CdAg2GeTe4 (I-42m, #121) by r2SCAN+D3(BJ)-ATM+SOC → formation energy -0.18 eV/atom
ordered Ba0.5Sr0.25Ca0.25S (P2/m, #10) by r2SCAN → formation energy -2.43 eV/atom
AuSnSb (P213) by BLYP (remark: doubtful: it includes the strain energy of another functional's geometry) → formation energy -0.01 eV/atom
MoY3O6 (R-3, #148) by LAK (remark: doubtful: it includes the strain energy of another functional's geometry) → formation energy -3.45 eV/atom